Within r2SCAN + spin-orbit coupling, Ra2AsI (space group R-3m, #166) is found to have a valence spin splitting of 0.00 meV, a valence spin splitting coefficient α of 0.00 eV Å, a conduction spin splitting of 0.00 meV and a conduction spin splitting coefficient α of 0.00 eV Å. Within r2SCAN shifted to the HSE06 gap, BaNdCuO2(BO3) (space group P4bm, #100) is found to have a refractive index at 589 nm (across c) of 2.22 and a refractive index at 589 nm (along c) of 1.87.